DFT results

We ran r2SCAN on monoclinic TlZrF5 (P21/c, monoclinic) and found that its magnetic moment per atom is 0.00 μ_B/atom.
We ran r2SCAN+rVV10 on monoclinic ordered RbAlSe1.5S0.5 (Cm, monoclinic) and found that its magnetic moment per atom is 0.00 μ_B/atom.
When rhombohedral La4Tc3O12 (R-3, rhombohedral) is calculated with r2SCAN, the magnetic moment per atom is 0.00 μ_B/atom.
We ran r2SCAN+U+rVV10 on rhombohedral MnPtI6 (R-3, rhombohedral) and found that its magnetic moment per atom is 0.00 μ_B/atom.
We ran r2SCAN+U on KCo2O4 (P21/m) and found that its magnetic moment per atom is 0.00 μ_B/atom.
We ran LAK on LiSrSb (P63/mmc) and found that its magnetic moment per atom is 0.00 μ_B/atom.
We ran r2SCAN on tetragonal Ca2CuFeN2 (P42/mcm, tetragonal) and found that its magnetic moment per atom is 0.00 μ_B/atom.
We ran r2SCAN on monoclinic LiSrNiF6 (C2/c, monoclinic) (remark: the magnetic order is undecided) and found that its magnetic moment per atom is 0.11 μ_B/atom.
We ran r2SCAN+U+rVV10 on RbMnO2 (Cmcm) and found that its magnetic moment per atom is 0.00 μ_B/atom.
When β-titanium tribromide is calculated with r2SCAN+U+rVV10, the magnetic moment per atom is 0.00 μ_B/atom.
When tetragonal Cs2HgSiTe4 (I-42m, tetragonal) is calculated with r2SCAN+rVV10, the magnetic moment per atom is 0.00 μ_B/atom.
When rhombohedral RbNi4O6 (R-3m, rhombohedral) is calculated with r2SCAN+rVV10, the magnetic moment per atom is 0.09 μ_B/atom.